Computed values

Crystal & Space group & System & Theory & Remark & Mean electron mass [electron masses] & measured \\
\hline
titania-II & Pbcn & +1% uniaxial strain along [010] & GFN1-xTB (tight binding) & doubtful & 4.62 & unstrained TiO2 (anatase, I41/amd): electron mass 1 m_e (smallest effective mass, slightly oxygen-deficient) \\
lead(II) selenide (PbSe) & - & nanosheet, +1.2% biaxial strain in its plane & DFT-PBEsol & - & 0.12 & - \\
Zr$_{2}$HfSiO$_{8}$ & I$\bar{4}$ & - & DFT-PBEsol & doubtful & 2.72 & - \\
InAlO3 & P63/mmc & +1.5% biaxial strain in the (0001) plane, other dimensions held & DFT (r2SCAN) & - & 0.28 & - \\
wurtzite aluminum nitride & - & -0.8% uniaxial strain along [0001] & revPBE & - & 0.29 & - \\
Sc$_{2}$AlN$_{3}$ (scandium aluminum nitride) & C2/m & -4.5% uniaxial strain along [100], other dimensions held & DFT-PBE & doubtful: the gap is so narrow that the bands may be inverted & 0.25 & - \\
ordered PbS$_{0.5}$Se$_{0.5}$ & - & nanosheet & AM05 & doubtful & 0.15 & - \\
ScGaO3 & R3c & on the lattice of InGaO3 & DFT-PBEsol & - & 0.46 & - \\